DFT results

Mo4 Ta1 in R$\bar{3}$m was studied in PET-OMat-S (machine-learned potential), where its lowest ω$_{opt}$(Γ) (< 0 if imaginary) equals 170.0 cm^-1.